| Crystal | Space group | System | Theory | SC transition temperature (r2SCAN, hole-doped, 0.05 h⁺/atom) [K] | r2SCAN superconducting transition temperature from anisotropic theory with 0.05 holes per atom [K] | r2SCAN electron-phonon coupling constant λ at a doping of 0.05 holes per atom | Logarithmic average phonon frequency ω_log at 0.05 holes per atom in r2SCAN [meV] |
|---|---|---|---|---|---|---|---|
| CdAs | No. 61 | carriers: holes, per-atom: 0.05 | r²SCAN | 0.0 | 0.0 | 0.29 | 10.7 |